DFT results

With rev-vdW-DF2, we obtain for the sublimation Al2(C7H17N2O)2(Me)4(s) → Al2(C7H17N2O)2(Me)4(g) (C7H17N2O has SMILES CN(C)CC([O-])CN(C)C) (molecular crystal, space group P-1, Z = 1 per primitive cell, hypothetical packing taken from the In analogue, ordered model of a disordered crystal) (remark: this method missed its lab check on differences between like compounds; this functional's sublimation energies depend on the pseudopotentials) a sublimation enthalpy at 298 K of 130.3 kJ/mol.